compound; theory; remark; result
hexagonal CdSe (101̄0)/orthorhombic FeP₂ (010) stack; r2SCAN+rVV10 with HSE06 band edges; -; "band offset VBM(CdSe) − VBM(FeP₂) -0.29 eV; band offset CBM(CdSe) − CBM(FeP₂) -0.45 eV"
cubic BeSe (110)/cubic CuCl (110) stack; r2SCAN+rVV10 with HSE06 band edges; not checked against measurements; "band offset VBM(BeSe) − VBM(CuCl) -0.25 eV; band offset CBM(BeSe) − CBM(CuCl) 0.72 eV"
cubic ScAuSn (110)/tetragonal Sr₂TiO₄ (001) stack; r2SCAN+rVV10 with HSE06 band edges; -; "band offset VBM(ScAuSn) − VBM(Sr₂TiO₄) 3.80 eV; band offset CBM(ScAuSn) − CBM(Sr₂TiO₄) 0.42 eV"
cubic BP (110)/hexagonal BaAgSb (101̄0) stack; r2SCAN+rVV10 with HSE06 band edges; -; "band offset VBM(BP) − VBM(BaAgSb) -1.52 eV; band offset CBM(BP) − CBM(BaAgSb) 0.07 eV"
tetragonal CuGaS₂ (110)/cubic CuCl (110) stack; HSE; this method missed its lab check; "band offset VBM(CuGaS₂) − VBM(CuCl) -0.17 eV; band offset CBM(CuGaS₂) − CBM(CuCl) -0.33 eV"
orthorhombic CoAsS (010)/orthorhombic CaZrO₃ (010) stack; r2SCAN+rVV10 with HSE06 band edges; -; "band offset VBM(CoAsS) − VBM(CaZrO₃) 1.36 eV; band offset CBM(CoAsS) − CBM(CaZrO₃) -2.48 eV"
cubic ZrO₂ (111)/rhombohedral RbLaS₂ (0001) stack; r2SCAN+rVV10 with HSE06 band edges; -; "band offset VBM(ZrO₂) − VBM(RbLaS₂) -4.28 eV; band offset CBM(ZrO₂) − CBM(RbLaS₂) -2.71 eV"
rhombohedral CaPdF₆ (011̄2)/orthorhombic AlGaN₂ (100) [wurtzite (11-20)] stack; r2SCAN+rVV10 with HSE06 band edges; -; "band offset VBM(CaPdF₆) − VBM(AlGaN₂) -2.53 eV; band offset CBM(CaPdF₆) − CBM(AlGaN₂) -2.48 eV"
Pnma GdAlO3(100) on P4/nmm Ba2OTe(001); r2SCAN+rVV10 with HSE06 band edges; 4f levels left out; "band offset VBM(GdAlO₃) − VBM(Ba₂OTe) -2.57 eV; band offset CBM(GdAlO₃) − CBM(Ba₂OTe) 1.85 eV"
monoclinic LuTaO₄ (010)/tetragonal BaWO₄ (101) stack; r2SCAN+rVV10 with HSE06 band edges; -; "band offset VBM(LuTaO₄) − VBM(BaWO₄) -0.17 eV; band offset CBM(LuTaO₄) − CBM(BaWO₄) -0.68 eV"
tetragonal Na₂HgO₂ (001)/monoclinic Zn₂V₂O₇ (110) stack; r2SCAN+rVV10 with HSE06 band edges; -; "band offset VBM(Na₂HgO₂) − VBM(Zn₂V₂O₇) 2.17 eV; band offset CBM(Na₂HgO₂) − CBM(Zn₂V₂O₇) 1.51 eV"
rhombohedral AlF₃ (101̄4)/cubic AlP (110) stack; r2SCAN+rVV10 with HSE06 band edges; -; "band offset VBM(AlF₃) − VBM(AlP) -6.65 eV; band offset CBM(AlF₃) − CBM(AlP) 1.83 eV"
I4/mcm SrS2(112) on P63/mmc SrAgP(10-12); r2SCAN+rVV10 with HSE06 band edges; -; "band offset VBM(SrS₂) − VBM(SrAgP) -1.38 eV; band offset CBM(SrS₂) − CBM(SrAgP) 0.05 eV"
rhombohedral CdCN₂ (112̄0)/monoclinic LuNbO₄ (110) stack; r2SCAN+rVV10 with HSE06 band edges; -; "band offset VBM(CdCN₂) − VBM(LuNbO₄) 1.27 eV; band offset CBM(CdCN₂) − CBM(LuNbO₄) -0.34 eV"
orthorhombic PdS₂ (001)/orthorhombic Bi₂TeO₆ (010) stack; r2SCAN+rVV10 with HSE06 band edges; -; "band offset VBM(PdS₂) − VBM(Bi₂TeO₆) 2.12 eV; band offset CBM(PdS₂) − CBM(Bi₂TeO₆) 0.06 eV"
P-4m2 AlInAs2(100) [zincblende (110)] on F-43m ZnSe(110); HSE; not checked against measurements; "band offset VBM(AlInAs₂) − VBM(ZnSe) 1.00 eV; band offset CBM(AlInAs₂) − CBM(ZnSe) 0.07 eV"
tetragonal MgSiAs₂ (001)/chalcopyrite MgGeAs₂ (001) stack, coincidence cell 2; HSE; not checked against measurements; "band offset VBM(MgSiAs₂) − VBM(MgGeAs₂) -0.18 eV; band offset CBM(MgSiAs₂) − CBM(MgGeAs₂) 0.04 eV"
P42/mnm SnO2(100) on F-43m CdTe(110); r2SCAN+rVV10 with HSE06 band edges; -; "band offset VBM(SnO₂) − VBM(CdTe) -2.52 eV; band offset CBM(SnO₂) − CBM(CdTe) -0.96 eV"
rhombohedral BaTiO₃ (112̄0)/cubic BeS (110) stack; r2SCAN+rVV10 with HSE06 band edges; -; "band offset VBM(BaTiO₃) − VBM(BeS) -1.97 eV; band offset CBM(BaTiO₃) − CBM(BeS) -2.38 eV"
orthorhombic KNbO₃ (100)/rhombohedral RbHoO₂ (0001) stack; r2SCAN+rVV10 with HSE06 band edges; 4f levels left out; "band offset VBM(KNbO₃) − VBM(RbHoO₂) -2.05 eV; band offset CBM(KNbO₃) − CBM(RbHoO₂) -3.82 eV"
I-42d AgAlS2(103) on I-42d CuInS2(103); r2SCAN+rVV10; not checked against measurements; "band offset VBM(AgAlS₂) − VBM(CuInS₂) -1.05 eV; band offset CBM(AgAlS₂) − CBM(CuInS₂) 1.12 eV"
orthorhombic LaAsTe (001)/rhombohedral MgTiO₃ (0001) stack; r2SCAN+rVV10 with HSE06 band edges; -; "band offset VBM(LaAsTe) − VBM(MgTiO₃) 4.55 eV; band offset CBM(LaAsTe) − CBM(MgTiO₃) -0.27 eV"
tetragonal ZnSnP₂ (110)/tetragonal AlGaAs₂ (112) [zincblende (110)] stack, coincidence cell 3; r2SCAN+rVV10; not checked against measurements; "band offset VBM(ZnSnP₂) − VBM(AlGaAs₂) -0.02 eV; band offset CBM(ZnSnP₂) − CBM(AlGaAs₂) -0.10 eV"
C2/m As2Te3(100) on Cmcm BaCu4S3(010); r2SCAN+rVV10 with HSE06 band edges; -; "band offset VBM(As₂Te₃) − VBM(BaCu₄S₃) -0.27 eV; band offset CBM(As₂Te₃) − CBM(BaCu₄S₃) -0.47 eV"